Calculated properties

| Crystal | Symmetry | Case | Method | Remark | net magnetization [μB/atom] |
|---|---|---|---|---|---|
| CuSrO2 | - | slab cut parallel to the (100) plane, about 9 Å thick, with Zn for the outermost Cu | GGA-PBEsol | - | 0.02 |
| La3Mn2N5 | Immm | (100) surface, 3.6 Å film | HISS | not the ground state | 0.80 |
| CuNiF6 | R-3 | (11-20) face, 9.7 Å film | HSE | doubtful: the run may have ended in a false, metastable or unconverged electronic or spin state | 0.38 |
| YZrCo2 | P4/mmm | (110) surface, 6.8 Å film | DFT-LDA | doubtful | 0.00 |
| Bi2U | P4/nmm | - | PBEsol+SOC | not the ground state | 0.51 |
| RhMnP | Pnma | (010) face, 3.6 Å film | HSE | doubtful: the result may owe much to the strain of another method's geometry | 1.21 |
| CrCu2Na2Te4 | C2/m | (010) face, 7.9 Å film | HSE | - | 0.33 |
| Cu6Ag6RuCo3 | Pm | - | HSE | - | 0.50 |